{"compound": "MoSi2-type OsAl₂(110) surface", "system": "8.9 Å slab", "method": "HSE12", "remark": "doubtful", "electron work function [eV]": 4.37}
{"compound": "B₅SbAs₄(112̄0) surface", "space_group": "R3m", "system": "5.2 Å slab", "method": "r2SCAN", "electron work function [eV]": 5.44}
{"compound": "Ca₂ScPd₃", "system": "(101) film, thickness t ≈ 10 Å (ordered-cell indices), La substitution at the outermost Ca sites", "method": "HSE06", "electron work function [eV]": 2.97}
{"compound": "YScGe₂(010) surface", "space_group": "Pmc2₁", "system": "11.1 Å slab", "method": "r2SCAN", "electron work function [eV]": 3.49}
{"compound": "LaIrAl3", "space_group": "I4mm", "system": "(100) surface, 6.4 Å film", "method": "r2SCAN", "electron work function [eV]": 3.79}
{"compound": "Hf₈Si(100) surface", "space_group": "I4/mmm", "system": "9.3 Å slab", "method": "PBEsol", "electron work function [eV]": 3.67}
{"compound": "rhodium metal", "system": "(0001) film, approximately 13 Å thick, with Pd on the outermost Rh sites", "method": "PBEsol", "electron work function [eV]": 5.20}
{"compound": "CaLaS₂(110) surface", "space_group": "P4/mmm", "system": "17.2 Å slab", "method": "HSE06", "electron work function [eV]": 1.86}
{"compound": "YAu₂(001) surface", "space_group": "I4/mmm", "system": "17.9 Å slab", "method": "HSE06", "electron work function [eV]": 4.65}
{"compound": "Rh₃NiGa₂(112̄0) surface", "space_group": "P3̄m1", "system": "4.2 Å slab", "method": "r2SCAN", "electron work function [eV]": 4.84}
{"compound": "V₅GaGe₂(101) surface", "space_group": "I4/mcm", "system": "8.5 Å slab", "method": "HSE06", "electron work function [eV]": 4.33}
{"compound": "YFeSi(100) surface", "space_group": "P4/nmm", "system": "12.0 Å slab", "method": "BEEF-vdW", "electron work function [eV]": 3.70}
{"compound": "Sc₂CuGe₂(010) surface", "space_group": "C2/m", "system": "6.0 Å slab", "method": "rev-vdW-DF2", "electron work function [eV]": 4.00}
{"compound": "V₃Te₂", "space_group": "I4/mmm", "system": "sheet, thickness of 3 layers", "method": "LDA", "electron work function [eV]": 4.12}
{"compound": "Sc3AgAl3Ge2", "space_group": "P-62m", "system": "(10-10) surface, 5.8 Å film", "method": "HSE06", "electron work function [eV]": 3.39}
{"compound": "Ga₂Sn₂Bi(100) surface", "space_group": "P4/mbm", "system": "8.5 Å slab", "method": "HSE06", "electron work function [eV]": 4.20}
{"compound": "Hf₃MnIr₂(110) surface", "space_group": "P4/mmm", "system": "6.9 Å slab", "method": "HSE03", "electron work function [eV]": 4.21}
{"compound": "Nb₂Mo₃(101̄1) surface", "space_group": "R3̄m", "system": "11.2 Å slab", "method": "HSEsol", "electron work function [eV]": 3.37}
{"compound": "MgScCu2Ga2", "space_group": "P-3m1", "system": "(11-20) surface, 6.4 Å film", "method": "PBEsol", "electron work function [eV]": 4.38}
{"compound": "Sc2ZrO", "space_group": "P63/mmc", "system": "(10-10) surface, 13.6 Å film", "method": "r2SCAN", "electron work function [eV]": 2.94}
{"compound": "Ba₂Sr₂P₂O(100) surface", "space_group": "I4/mmm", "system": "7.2 Å slab", "method": "r2SCAN+D4", "electron work function [eV]": 2.52}
{"compound": "TaNb₃Mo(100) surface", "space_group": "P1̄", "system": "10.3 Å slab", "method": "optPBE-vdW", "electron work function [eV]": 3.96}
{"compound": "Lu₂Ni₂In(100) surface", "space_group": "P4/mbm", "system": "7.2 Å slab", "method": "HSE06", "electron work function [eV]": 3.25}
{"compound": "Hf₆VAs₂(101̄0) surface", "space_group": "P6̄2m", "system": "19.1 Å slab", "method": "r2SCAN", "electron work function [eV]": 3.67}
{"compound": "Nb2Fe", "space_group": "I4/mcm", "system": "(100) surface, 6.0 Å film", "method": "r2SCAN", "electron work function [eV]": 4.09}
{"compound": "Pd₇CuP₂(100) surface", "space_group": "I4/mmm", "system": "5.8 Å slab", "method": "r2SCAN+SOC", "electron work function [eV]": 4.68}
{"compound": "chromium monoboride", "system": "(100) film, approximately 9 Å thick, with Mo on the outermost Cr sites", "method": "HSE06", "electron work function [eV]": 4.59}
{"compound": "CoMoP₂(112̄0) surface", "space_group": "P6₃/mmc", "system": "8.2 Å slab", "method": "WC", "electron work function [eV]": 4.69}
{"compound": "Pd₂Zn₅", "system": "(100) film, approximately 13 Å thick, with Hg on the outermost Zn sites", "method": "r2SCAN", "electron work function [eV]": 4.41}
{"compound": "Pd₆Cu₂Ge(100) surface", "space_group": "C2/m", "system": "8.0 Å slab", "method": "v2-sregTM", "electron work function [eV]": 4.65}
{"compound": "Zr₄FeCu₃(110) surface", "space_group": "P4/mmm", "system": "9.0 Å slab", "method": "r2SCAN", "remark": "doubtful", "electron work function [eV]": 3.81}
{"compound": "NiPtBi2", "space_group": "P-3m1", "system": "(11-20) surface, 6.4 Å film", "method": "PBEsol", "electron work function [eV]": 4.50}